Computed values

According to ωB97M-V//ωB97X-D3(BJ), the gas-phase dissociative ionization e⁻ + Cu(acac)(PH3) → Cu(PH3)⁺ + acac + 2 e⁻ (acac: acetylacetonato) (remark: not checked against measurements) has a thermochemical reaction threshold ΔE(0 K) of 10.02 eV.